First-principles data

compound  symmetry  case  method  remark  result  measured
BeSnAs2  Pna21  (110) surface  DFT-r2SCAN  -  E_surf 0.7 J m⁻²  -
Mg3YSrLiN4  C2/m, monoclinic  -  DFT-r2SCAN  -  net magnetic moment μ 0.0 μB per atom  -
Al24SnGe4TcO48  P2, monoclinic  -  DFT-r2SCAN  the magnetic order is undecided  largest site-resolved magnetic moment 1.70 Bohr magnetons; magnetization 0.04 T; energy of the lowest non-ferromagnetic order relative to the ferromagnetic state 0.0 meV per magnetic atom  -
Ga2NiY  Cmcm, orthorhombic  compare: structure  PBEsol against the same structure relaxed again  -  E − E_ref (PBEsol, ref: lower-energy structure in the trial report) -12 meV per atom  -
IrRuY2(114) surface  P4/mmm, tetragonal  -  DFT-r2SCAN  -  work function 3.2 eV  -
Ga2SnBi2  I4/mmm  (116) surface  DFT-r2SCAN  -  r2SCAN energy change on adsorption of CO2 without dissociation -0.10 eV  -
BaPd5  P6/mmm  (21-30) surface  DFT-r2SCAN  -  E_surf 1.3 J m⁻²  -
Sb7Te  P3m1, trigonal  -  r2SCAN+rVV10  -  net magnetic moment μ 0.0 μB per atom  -
MgAs2O6  P-31m, trigonal  -  r2SCAN+rVV10  -  atomic volume 10 A^3/atom  -
WHf3C4(021) surface  Cmmm, orthorhombic  -  DFT-r2SCAN  -  work function 3.4 eV  -
Al3Ag2C(0001) surface  P-3m1, trigonal  slab: large  RPBE  -  RPBE ΔE_ads(*O) 1.91 eV  -
Ga2O3  Pnma  -  r2SCAN+rVV10  -  ΔHf -2.1 eV atom⁻¹  Ga2O3 (monoclinic, C2/m): formation enthalpy = -1089.1 kJ/mol (298 K)
NiCo3Si8  Pm-3m, cubic  -  DFT-r2SCAN  -  ρ 5.07 g/cm³; decomposition energy ΔEd (compound minus competing phases) -10 meV per atom; cohesive energy of the solid 5.10 eV atom⁻¹; density of states at the Fermi level 0.26 per eV per atom  -
ReTaBaO7  R-3, rhombohedral  -  DFT-r2SCAN  with most of the surface rearranged  Wulff-averaged surface energy 0.28 J m⁻²; percentage area of the main crystallographic form in the equilibrium habit 47 %; particle flatness (Wulff model) 2.25; elongation of the equilibrium morphology 1; sphericity of the equilibrium crystal shape 0.81; formation energy E_f of 5 nm NPs -2.600 eV atom⁻¹  -
trirutile WV2O6  -  -  r2SCAN+U  -  ΔHf -2.4 eV atom⁻¹  -
Zr2LiNa3O6  C2/m, monoclinic  -  DFT-r2SCAN  -  shear modulus 60 GPa; Young's modulus E 148 GPa  -
Fe5Mn3VMg6H30  P1, triclinic  -  DFT-r2SCAN  -  calculated VBM–CBM gap 0.8 eV  -
AgY2LiTe4  P-4, tetragonal  -  DFT-HSE06  -  calculated minimum direct band gap 1.39 eV  -
GaZnY3CaSe8  Pmn21, orthorhombic  -  r2SCAN+rVV10  -  net magnetic moment μ 0.0 μB per atom  -
Mg6GeTe8  P-42m, tetragonal  -  r2SCAN+rVV10  -  ΔHf -0.8 eV atom⁻¹  -
SnIn4MgTe4I3Br  P3m1, trigonal  H at an interstitial site  r2SCAN+rVV10, against HSE06's band edges  -  donor CTL below the CB minimum 1.10 eV; acceptor charge transition level referenced to the VBM 0.49 eV; trap depth of the deepest defect level, relative to the nearest band edge 0.49 eV; formation energy of H_i⁺ at the VBM relative to H2 gas 1.13 eV  -
Ga3MnY5  P63/mcm, hexagonal  -  DFT-r2SCAN  -  net magnetic moment μ 0.0 μB per atom  -
Gd2Sn2O7  Fd-3m  -  DFT-r2SCAN  -  atomic volume 13 A^3/atom  -
ZnPtCoTa(110) surface  F-43m, cubic  -  DFT-r2SCAN  -  E_surf 2.2 J m⁻²  -
Rb2Cs4C32Te9  Pmm2, orthorhombic  -  r2SCAN+rVV10  -  elongation of the equilibrium morphology 1.05; particle flatness (Wulff model) 9.62; percentage area of the main crystallographic form in the equilibrium habit 82 %; Wulff-averaged surface energy 0.35 J m⁻²; sphericity of the equilibrium crystal shape 0.45  -
Al2TlRh3  P4/mmm, tetragonal  -  DFT-PBEsol  -  B0 178 GPa  -
SnMg2GeAs4  I-42m, tetragonal  -  HSE06+D3  -  calculated minimum direct band gap 0.68 eV; ρ 4.50 g/cm³; decomposition energy ΔEd (compound minus competing phases) 63 meV per atom  -
Ir2Ru2Si3P(30-1) surface  P21/c, monoclinic  -  DFT-r2SCAN  -  E_surf 2.0 J m⁻²  -
Ta3Si  Cmcm, orthorhombic  -  DFT-r2SCAN  -  B0 216 GPa  -
Y2CaSe4  I-42d, tetragonal  -  DD-RSH-CAM with spin-orbit coupling  -  calculated VBM–CBM gap 2.6 eV  -
FeMnSi2(10-1) surface  P21, monoclinic  -  DFT-r2SCAN  -  work function 5.0 eV  -
Bi2Ta4Hf2Na(001) surface  Pmmm, orthorhombic  -  DFT-r2SCAN  on (001), next to Hf and Ta  DFT-r2SCAN energy of side-by-side H2 dissociation products -1.03 eV  -